According to r2SCAN+SOC, a neutral vacancy on the tantalum sublattice (VTa) (6-fold site) in trigonal Ti3Ta3C4Si2 (P-3m1) (cell size N_atoms = 48) has a N(E) within ~0.4 eV of E_F of 0.294 states/eV per atom. At the r2SCAN+SOC level, an aluminum-on-zinc substitution (AlZn) (next to 12 Ni, 1 Zn and 3 Zr) in trigonal ZrNi8Zn3 (P3m1) (1-in-9 replacement) shows a N(E) within ~0.4 eV of E_F of 0.946 states/eV per atom.